Simulation summary

When triclinic Zr2HfS5Te (P1) is calculated with r2SCAN+rVV10 (remark: doubtful: it includes the strain energy of another functional's geometry), the excess enthalpy over a mechanical mixture of R3 Hf3S5Te and R3 Zr3S5Te is 0.367 meV atom⁻¹.